DFT results

Calculations on the reaction Ta((CH3)3CNH)(NH3)* → Ta((CH3)3CNH2)(NH2)* on N-terminated ε-TaN(10-11) with harmonic transition-state theory on rev-vdW-DF2 (remark: this method missed its lab check on barriers) yield a log10 of the forward rate constant in s⁻¹ at 200 °C of 2.7, a log10 of the forward rate constant in s⁻¹ at 300 °C of 4.4, a log10 of the forward rate constant in s⁻¹ at 400 °C of 5.6 and a common logarithm of the rate constant of the back reaction in s⁻¹ at 300 °C of 4.5. With harmonic transition-state theory on RPBE//rev-vdW-DF2, we obtain for COOH(a) → CO(a) + OH(a) on the platinum (111) surface a log10 of the forward rate constant in s⁻¹ at 200 °C of 7.7, a log10 of the forward rate constant in s⁻¹ at 300 °C of 8.7, a log10 of the forward rate constant in s⁻¹ at 400 °C of 9.5 and a log₁₀(k_−1/s⁻¹), reverse step, per site with θ = 1 for each reacting adsorbate, T = 300 °C of 9.9. Calculations on the reaction SiOC(CF3)(CHC(CF3)(O))* → hfac* + Si* on Ru(0001) (hfac: hexafluoroacetylacetonate) with harmonic transition-state theory on RPBE//rev-vdW-DF2 yield a log10 of the forward rate constant in s⁻¹ at 200 °C of 7.3, a log10 of the forward rate constant in s⁻¹ at 300 °C of 8.3, a log10 of the forward rate constant in s⁻¹ at 400 °C of 9.0 and a log₁₀(k_−1/s⁻¹), reverse step, per site with θ = 1 for each reacting adsorbate, T = 300 °C of 8.3. Calculations on the reaction Ti(NH3)F* → TiF* + NH3* on N/Ti-terminated TiN(100) with harmonic transition-state theory on RPBE//rev-vdW-DF2 yield a log10 of the forward rate constant in s⁻¹ at 200 °C of 8.8, a log10 of the forward rate constant in s⁻¹ at 300 °C of 9.5 and a log10 of the forward rate constant in s⁻¹ at 400 °C of 10.1. Calculations on the reaction Si3H8* + I* → SiH3SiH2SiH2* + HI* on Sc/Si-terminated ScSi(010) (axes c < a < b) with harmonic transition-state theory on rev-vdW-DF2 (remark: this method missed its lab check on barriers; the program warned about an electronic state; only an estimate, as no saddle converged) yield a log10 of the forward rate constant in s⁻¹ at 200 °C, per site at unit coverages of -13.4, a log10 of the forward rate constant in s⁻¹ at 300 °C, per site at unit coverages of -8.6, a log10 of the forward rate constant in s⁻¹ at 400 °C, per site at unit coverages of -5.3 and a log₁₀(k_−1/s⁻¹), reverse step, per site with θ = 1 for each reacting adsorbate, T = 300 °C of 8.9. With harmonic transition-state theory on RPBE//rev-vdW-DF2, we obtain for the splitting of surface-bound CH2C(CH)N into surface-bound CH2CCH and one nitrogen adatom on the nickel/silicon-terminated (010) face of NiSi (b the shortest axis, c the longest) a log10 of the forward rate constant in s⁻¹ at 200 °C of 0.0, a log10 of the forward rate constant in s⁻¹ at 300 °C of 2.4, a log10 of the forward rate constant in s⁻¹ at 400 °C of 4.1 and a log₁₀(k_−1/s⁻¹), reverse step, per site with θ = 1 for each reacting adsorbate, T = 300 °C of -5.3. With harmonic transition-state theory on optB88-vdW//rev-vdW-DF2, we obtain for the elementary step AlCl2F* → AlClF* + Cl* on the Al-terminated (110) surface of γ-TiAl (remark: the same calculation in rev-vdW-DF2 missed its lab check on barriers) a log10 of the forward rate constant in s⁻¹ at 200 °C of 9.5, a log10 of the forward rate constant in s⁻¹ at 300 °C of 10.1, a log10 of the forward rate constant in s⁻¹ at 400 °C of 10.5, a log₁₀(k_−1/s⁻¹), reverse step, per site with θ = 1 for each reacting adsorbate, T = 300 °C of 11.8 and a reactive sticking coefficient at 300 °C (log10) of 0.0. With harmonic transition-state theory on rev-vdW-DF2, we obtain for SiH3I* → SiH2I* + H* on the Si-terminated NbSi2(10-12) surface (remark: this method missed its lab check on barriers; it probably has a faster way to split; the saddle is mainly another motion than the bond's breaking) a log10 of the forward rate constant in s⁻¹ at 200 °C of 10.9, a log10 of the forward rate constant in s⁻¹ at 300 °C of 11.1, a log10 of the forward rate constant in s⁻¹ at 400 °C of 11.3 and a reactive sticking coefficient at 300 °C (log10) of -0.5. Calculations on the reaction HBr* → Br* + H* on Si-terminated C54-TiSi2(111) precovered with 18.4 Si per nm² (supercell area of 1.36 nm²) with harmonic transition-state theory on r²SCAN+rVV10//rev-vdW-DF2 (remark: the same calculation in rev-vdW-DF2 missed its lab check on clean surfaces' barriers; the surface itself rearranges; the layer rearranges into a lower form than its reference; an adsorbed state may be short-lived; the layer is metastable; a lower path, on which other bonds change too, may exist) yield a log10 of the forward rate constant in s⁻¹ at 200 °C of 7.8, a log10 of the forward rate constant in s⁻¹ at 300 °C of 8.5, a log10 of the forward rate constant in s⁻¹ at 400 °C of 9.1 and a log₁₀(k_−1/s⁻¹), reverse step, per site with θ = 1 for each reacting adsorbate, T = 300 °C of -7.7. Calculations on the reaction HCN* → CH* + N* on Ir(111) precovered with 3.9 C per nm² (1.03 nm² cell) with harmonic transition-state theory on rev-vdW-DF2 (remark: this method missed its lab check on clean surfaces' barriers; the barrier may be too high, as the path starts above the reactants' lowest state; the layer rearranges into a higher form than its reference, and a lower one may exist; the search may have missed a lower arrangement of the layer) yield a log10 of the forward rate constant in s⁻¹ at 200 °C of -3.4, a log10 of the forward rate constant in s⁻¹ at 300 °C of -0.8, a log10 of the forward rate constant in s⁻¹ at 400 °C of 1.1, a log₁₀(k_−1/s⁻¹), reverse step, per site with θ = 1 for each reacting adsorbate, T = 300 °C of -1.7 and a log10 of the unblocked reaction probability per gas-surface encounter at 300 °C (no blocking by the layer) of -7.9. Calculations on the reaction Rh(acac)2* → Rh(CH3C(O)CHC(CH2)O)(acac)* + H* on Rh(111) (acac: acetylacetonate) with harmonic transition-state theory on rev-vdW-DF2 (remark: this method missed its lab check on barriers) yield a log10 of the forward rate constant in s⁻¹ at 200 °C of 10.5, a log10 of the forward rate constant in s⁻¹ at 300 °C of 11.1, a log10 of the forward rate constant in s⁻¹ at 400 °C of 11.5 and a log₁₀(k_−1/s⁻¹), reverse step, per site with θ = 1 for each reacting adsorbate, T = 300 °C of 6.5. With harmonic transition-state theory on rev-vdW-DF2, we obtain for *NiHCl → *NiCl + *H over Ni(111) (remark: this method missed its lab check on barriers) a log10 of the forward rate constant in s⁻¹ at 200 °C of 11.0, a log10 of the forward rate constant in s⁻¹ at 300 °C of 11.4, a log10 of the forward rate constant in s⁻¹ at 400 °C of 11.7 and a log₁₀(k_−1/s⁻¹), reverse step, per site with θ = 1 for each reacting adsorbate, T = 300 °C of 12.5. With harmonic transition-state theory on RPBE//rev-vdW-DF2, we obtain for the reaction C2H4* → CH2CH* + H* on Si-terminated ZrSi2(021) (axes c < a < b) (remark: the barrier may be too low, as DFT didn't follow the whole path) a log10 of the forward rate constant in s⁻¹ at 200 °C of 3.9, a log10 of the forward rate constant in s⁻¹ at 300 °C of 5.5, a log10 of the forward rate constant in s⁻¹ at 400 °C of 6.6, a log₁₀(k_−1/s⁻¹), reverse step, per site with θ = 1 for each reacting adsorbate, T = 300 °C of 2.1 and a reactive sticking coefficient at 300 °C (log10) of -7.2. Calculations on the reaction Pt(CH3)(Cp)* → Pt(CH3)* + (Cp)* on Si-terminated PtSi(011) (axes b < a < c) with harmonic transition-state theory on RPBE//rev-vdW-DF2 (remark: the surface itself rearranges) yield a log10 of the forward rate constant in s⁻¹ at 200 °C of 13.0, a log10 of the forward rate constant in s⁻¹ at 300 °C of 13.1 and a log10 of the forward rate constant in s⁻¹ at 400 °C of 13.1. Calculations on C–N bond scission of adsorbed CN to C* and N* on Co(0001) with harmonic transition-state theory on rev-vdW-DF2 (remark: this method missed its lab check on barriers) yield a log10 of the forward rate constant in s⁻¹ at 200 °C of -6.4, a log10 of the forward rate constant in s⁻¹ at 300 °C of -3.0, a log10 of the forward rate constant in s⁻¹ at 400 °C of -0.7 and a log₁₀(k_−1/s⁻¹), reverse step, per site with θ = 1 for each reacting adsorbate, T = 300 °C of -0.7. With harmonic transition-state theory on r²SCAN+rVV10//rev-vdW-DF2, we obtain for the surface reaction SiH3N(CH3)2* → SiH2N(CH3)2* + H* on the Si-terminated MnP-type RhSi(011) surface (axes b < a < c) (remark: the same calculation in rev-vdW-DF2 missed its lab check on barriers; it probably has a faster way to split) a log10 of the forward rate constant in s⁻¹ at 200 °C of 12.6, a log10 of the forward rate constant in s⁻¹ at 300 °C of 12.7, a log10 of the forward rate constant in s⁻¹ at 400 °C of 12.8, a log₁₀(k_−1/s⁻¹), reverse step, per site with θ = 1 for each reacting adsorbate, T = 300 °C of 4.5 and a reactive sticking coefficient at 300 °C (log10) of 0.0. Calculations on the surface reaction CH3C(O)2CHC(C)O* + O* ⟶ CH3C(O)2CC(C)O* + OH* on the Mo(110) slab with harmonic transition-state theory on rev-vdW-DF2 (remark: this method missed its lab check on barriers) yield a log10 of the forward rate constant in s⁻¹ at 200 °C, per site at unit coverages of -7.7, a log10 of the forward rate constant in s⁻¹ at 300 °C, per site at unit coverages of -4.0, a log10 of the forward rate constant in s⁻¹ at 400 °C, per site at unit coverages of -1.4 and a log₁₀(k_−1/s⁻¹), reverse step, per site with θ = 1 for each reacting adsorbate, T = 300 °C of 7.4. With harmonic transition-state theory on r²SCAN+rVV10//rev-vdW-DF2, we obtain for the reaction cyclo[CH(SiCl3)CHCHCHCH]* → cyclo[CH(SiCl2)CHCHCHCH]* + Cl* on Si-terminated CoSi2(111) (remark: the same calculation in rev-vdW-DF2 missed its lab check on barriers) a log10 of the forward rate constant in s⁻¹ at 200 °C of -0.4, a log10 of the forward rate constant in s⁻¹ at 300 °C of 1.9, a log10 of the forward rate constant in s⁻¹ at 400 °C of 3.6, a log₁₀(k_−1/s⁻¹), reverse step, per site with θ = 1 for each reacting adsorbate, T = 300 °C of -5.7 and a reactive sticking coefficient at 300 °C (log10) of -8.8. Calculations on CHNH(ads) → HCN(ads) + H(ads) on Al3Sc(111) with mixed Al/Sc termination with harmonic transition-state theory on rev-vdW-DF2 (remark: this method missed its lab check on barriers) yield a log10 of the forward rate constant in s⁻¹ at 200 °C of 2.3, a log10 of the forward rate constant in s⁻¹ at 300 °C of 4.2, a log10 of the forward rate constant in s⁻¹ at 400 °C of 5.6 and a log₁₀(k_−1/s⁻¹), reverse step, per site with θ = 1 for each reacting adsorbate, T = 300 °C of 4.1. With harmonic transition-state theory on r²SCAN+rVV10//rev-vdW-DF2, we obtain for the reaction Ir(Cp)* → Ir(cyclo[CCHCHCHCH])* + H* on Si-terminated IrSi(011) (axes b < a < c) (remark: the same calculation in rev-vdW-DF2 missed its lab check on barriers) a log10 of the forward rate constant in s⁻¹ at 200 °C of -5.0, a log10 of the forward rate constant in s⁻¹ at 300 °C of -2.0, a log10 of the forward rate constant in s⁻¹ at 400 °C of 0.1 and a log₁₀(k_−1/s⁻¹), reverse step, per site with θ = 1 for each reacting adsorbate, T = 300 °C of 2.5. Calculations on CH3CH(ads) → CH2CH(ads) + H(ads) on TiSi(210) (Si termination, b < c < a setting) with harmonic transition-state theory on RPBE//rev-vdW-DF2 yield a log10 of the forward rate constant in s⁻¹ at 200 °C of 7.1, a log10 of the forward rate constant in s⁻¹ at 300 °C of 8.1, a log10 of the forward rate constant in s⁻¹ at 400 °C of 8.9 and a log₁₀(k_−1/s⁻¹), reverse step, per site with θ = 1 for each reacting adsorbate, T = 300 °C of 11.4. With harmonic transition-state theory on rev-vdW-DF2, we obtain for the reaction CoH(PF2)(PF3)* → Co(PF2)(PF3)* + H* on Al/Co-terminated CoAl(110) (remark: this method missed its lab check on barriers) a log10 of the forward rate constant in s⁻¹ at 200 °C of 12.3, a log10 of the forward rate constant in s⁻¹ at 300 °C of 12.5, a log10 of the forward rate constant in s⁻¹ at 400 °C of 12.7 and a log₁₀(k_−1/s⁻¹), reverse step, per site with θ = 1 for each reacting adsorbate, T = 300 °C of 12.1. Calculations on H loss from SiHCl3* to give SiCl3* and H* on the Si-terminated (112) facet of tetragonal-phase MoSi2 already carrying 12.1 O adatoms per nm² (supercell area of 1.24 nm²) with harmonic transition-state theory on optB88-vdW//rev-vdW-DF2 (remark: the same calculation in rev-vdW-DF2 missed its lab check on clean surfaces' barriers; the surface itself rearranges; the layer has a lower arrangement that the search missed; may include a further rebuilding of the surface; only an estimate, as no saddle converged) yield a log10 of the forward rate constant in s⁻¹ at 200 °C of 2.2, a log10 of the forward rate constant in s⁻¹ at 300 °C of 3.9 and a log10 of the forward rate constant in s⁻¹ at 400 °C of 5.1. With harmonic transition-state theory on RPBE//rev-vdW-DF2, we obtain for dissociation of cyclic CH(SiI)CHCHCHCH* into (Cp)* + SiI* on Si-terminated Mo3Si(110) (remark: the barrier may be far too high, as the path may not begin at the reactant's lowest pose; no saddle was found on the path) a log10 of the forward rate constant in s⁻¹ at 200 °C of 5.2, a log10 of the forward rate constant in s⁻¹ at 300 °C of 6.7, a log10 of the forward rate constant in s⁻¹ at 400 °C of 7.8 and a log₁₀(k_−1/s⁻¹), reverse step, per site with θ = 1 for each reacting adsorbate, T = 300 °C of 2.8.